Task: estimate the r²SCAN with HSE06 band edges result for ZrSi2 on InP(110) (remark: this method failed a lab check: a barrier's change between two contacts on one III–V crystal; this method failed a lab check: a barrier's change between two nitrides or other such compounds on Si or Ge).
Answer: electron barrier -0.15 eV and hole barrier 1.48 eV

Q: What does r²SCAN with HSE06 band edges give for silicon (111) with a Sc₃Si₅ overlayer?
A: The electron barrier is 0.17 eV and the hole barrier is 0.95 eV.

Task: estimate the r²SCAN+rVV10 with HSE06 band edges result for lithiophosphate-type lithium phosphate (110) with a cadmium (0001) overlayer.
Answer: electron barrier 4.66 eV

Q: What does r²SCAN with HSE06 band edges give for aluminum nitride (101̄0) with a nickel diantimonide overlayer (remark: this method failed its lab check)?
A: The electron barrier is 2.82 eV and the hole barrier is 2.78 eV.

Q: What does r²SCAN with hybrid band edges give for amorphous Ga0.9Er0.1O1.09N0.27 on GaN (remark: a learned potential made the glass; this method failed a lab check: barrier for electrons; 4f levels left out)?
A: The electron barrier is 0.286 eV.

Task: estimate the r²SCAN+rVV10 with HSE06 band edges result for the MgPd (110)/cubic zinc sulfide (110) contact (remark: this method failed a lab check: a barrier's change between two metals on one substrate).
Answer: electron barrier 1.20 eV and hole barrier 2.21 eV

Task: estimate the r²SCAN+rVV10 with HSE06 band edges result for monolayer MoSe2 on In(101) (remark: this method failed a lab check: a barrier's change between two contacts, against spectra).
Answer: electron barrier 0.356 eV and hole barrier 1.449 eV

Q: What does r²SCAN with HSE06 band edges give for silicon (001) with a V₃Ge overlayer?
A: The electron barrier is 0.45 eV and the hole barrier is 0.66 eV.

Q: What does r²SCAN+rVV10 with HSE06 band edges give for single-layer zirconium triselenide in contact with palladium ditelluride (remark: this method failed a lab check: a barrier's change between two contacts, against spectra)?
A: The electron barrier is 0.403 eV and the hole barrier is 0.821 eV.

Task: estimate the r²SCAN with hybrid band edges result for amorphous Zn0.8Ba0.2O1 on 4H-SiC (remark: a learned potential made the glass; this method failed a lab check: barrier for electrons).
Answer: electron barrier -1.537 eV

Task: estimate the r²SCAN+rVV10 with HSE06 band edges result for the ruthenium aluminide (110)/Hf₂N₂S (011̄1) contact (remark: this method failed a lab check: a barrier's change between two metals on one substrate).
Answer: electron barrier 0.31 eV and hole barrier 1.44 eV

Q: What does r²SCAN with HSE06 band edges give for silicon (110) with a Lu₃Si₅ overlayer, with interfacial Li (remark: this method failed its lab check)?
A: The electron barrier is 0.29 eV and the hole barrier is 0.83 eV.

Q: What does r²SCAN+rVV10 with HSE06 band edges give for Mg-ended cubic perovskite-type potassium magnesium fluoride (001) with a rhodium (111) overlayer?
A: The electron barrier is 4.82 eV.

Task: estimate the r²SCAN+rVV10 with HSE06 band edges result for the zirconium disilicide (010)/strontium metaniobate (010) contact (remark: this method failed a lab check: a barrier's change between two metals on one substrate).
Answer: electron barrier 0.27 eV and hole barrier 4.24 eV

Q: What does r²SCAN with HSE06 band edges give for 4H-SiC (0001) with a zirconium monoarsenide overlayer (remark: this method failed its lab check)?
A: The electron barrier is 1.36 eV and the hole barrier is 1.77 eV.

Task: estimate the r²SCAN with HSE06 band edges result for CoSi2 on Si(111), with segregated F (remark: this method failed its lab check).
Answer: electron barrier 0.20 eV and hole barrier 0.92 eV